DFT results

Task: estimate the DFT-PBEsol result for KMn$_8$O$_{16}$ in P4/n, tetragonal.
Answer: compression modulus 146 GPa

Q: What does DFT-r2SCAN give for NaNb$_9$C$_6$Se$_6$ in P-31m, trigonal?
A: The compression modulus is 74 GPa.

Q: What does DFT-PBEsol give for Sm$_3$IrIn$_5$ in P-62m, hexagonal?
A: The compression modulus is 78 GPa.

Task: estimate the DFT-r2SCAN result for La$_2$Th$_3$O in C2/m, monoclinic.
Answer: compression modulus 48 GPa